Computed values

## CuMo3 (Pm-3n)
HSE06 results
heat of formation: 0.3 eV/atom

## Ca4MgS2Te3 (Imm2)
PBEsol+D3 results
remark: doubtful: it includes the strain energy of another functional's geometry
heat of formation: -1.7 eV/atom